- LiTlO2 (space group R-3m, #166): r2SCAN density 8.47 g/cm³, energy above competing phases 35 meV/atom, cohesive energy 3.55 eV/atom
- calcium monophosphide (CaP) (space group Fm-3m, #225): PBEsol formation energy -0.69 eV/atom
- TiW2NiB3 (space group Cmc2_1, #36): r2SCAN+rVV10 magnetic moment 0.00 μB/atom
- Ba2OTe (space group P4/nmm, #129): r2SCAN+rVV10 computed Kane energy of the transition across the least direct gap 0.00 eV
- KLiTe (space group P-6m2, #187): r2SCAN+rVV10 magnetic moment 0.00 μB/atom
- Li2SnF4 (space group C2/m, #12): r2SCAN volume 12.4 Å³/atom
- TlSbSe2 (space group P2_1/m, #11): r2SCAN+rVV10, an upper bound depth of the polar well 0.0 meV per atom, barrier to reversing the polarisation 0.0 meV per atom
- Ba2Ca2Sb2Te (space group P2_12_12_1, #19): r2SCAN+rVV10 density 4.78 g/cm³, energy above competing phases 60 meV/atom, cohesive energy 3.88 eV/atom
- lithium borocarbide (LiBC) (space group P6_3/mmc, #194): DD-r2SCANH excess of the least direct gap over the band gap by DD-r2SCANH 0.34 eV
- Sc2Cr2Se3S3 (space group R3, #146): r2SCAN+rVV10 density 4.30 g/cm³, energy above competing phases 89 meV/atom, cohesive energy 4.76 eV/atom
- Ga5Si11As4 (space group P-4m2, #115): a learned potential, quasi-harmonic to first order, on a structure that the potential relaxed and DFT didn't thermal expansion along c at 300 K by a learned potential 4.9 10⁻⁶/K
- RbCd6 (space group P-31m, #162): r2SCAN+rVV10, from the Fermi surface mean plasma frequency 5.31 eV
- Na4P2Se6 (space group Cmce, #64): r2SCAN+rVV10 volume 25.5 Å³/atom
- rhenium sulfide selenide (ReSeS) (space group P-1, #2): r2SCAN+rVV10 magnetic moment 0.00 μB/atom
- Pb3Bi2Te6 (space group R-3m, #166): r2SCAN+rVV10 density 7.90 g/cm³, energy above competing phases 4 meV/atom, cohesive energy 3.06 eV/atom
- MgZnGa (space group Imm2, #44): PBEsol density 5.13 g/cm³, states at Fermi level 0.33 per eV per atom